the Rh2CoSb (100) surface in I4/mmm (5.9 Å thick) was studied in DFT-PBEsol, where its work function φ equals 4.6 eV.